First-principles data

crystal & space group & case & functional & remark & ⁷⁵As isotropic hyperfine coupling constant a$_{iso}$ [MHz] & axial hyperfine interaction parameter b for ⁷⁵As (where A∥ = a + 2b) [MHz] \\
\hline
zinc-blende GaAs & F$\bar{4}$3m, cubic & tungsten-for-gallium substitution (W$_{\mathrm{Ga}}$), charge 0, spin 1/2, about D2d symmetry, nucleus: As with 4 Ga at 2.45 to 2.46 Å, 6.17 Å from the atom with the most spin, mean of 4 alike & DD-PBE0 on HSE06 geometries & the ground state is unsure; the isotropic part lacks core polarization & 9.79 & 1.55 \\